Crystal; Symmetry; System; Theory; Remark; Result
hexagonal La2O3; P-3m1; substitutional gold on the lanthanum site (AuLa); r2SCAN with HSE06 band edges; further charges may be stable; "ZPL energy for hole capture by the -1 charge state 2.73 eV; d_FC (hole capture, initial charge state -1) 1.54 eV; avg. phonon energy (h⁺ capture at q = -1) 37 meV; lower bound to the Huang-Rhys S factor for hole capture at a centre in charge state -1 41.6; crossing-point barrier for nonradiative multiphonon hole capture by the center in charge state -1 0.23 eV; PL peak position for radiative hole capture by the -1 charge state 1.18 eV"
Mg3WN4; Pmn2_1; nitrogen self-interstitial (N_i); r2SCAN with HSE06 band edges; further charges may be stable; "ZPL energy for hole capture by the -1 charge state 2.88 eV; d_FC (hole capture, initial charge state -1) 0.92 eV; PL peak position for radiative hole capture by the -1 charge state 1.96 eV; PL band width W(300 K) for hole capture by the -1 state 0.66 eV"